Computed values

LDA predicts that tetragonal Hf4ZrRh (No. 123) (uniaxially strained by +1% along [001], zero transverse strain) has a density of states within about 0.2 eV of the Fermi level of 1.046 states/eV per atom.